Computed values

According to rVV10, HgSnS2 in P63mc has a bulk elastic modulus of 32 GPa.

At the PET-OMAD-S (machine-learned potential) level, Al$_{3}$Pt$_{2}$Nb in P4/mmm shows a bulk elastic modulus of 171 GPa.

At the SevenNet-l3i5+D3(BJ) (machine-learned potential) level, Sr$_{2}$CsO$_{6}$I in R$\bar{3}$ shows a bulk elastic modulus of 53 GPa.

According to PET-OMat-S (machine-learned potential), Ag$_{4}$V in C2/m has a bulk elastic modulus of 85 GPa.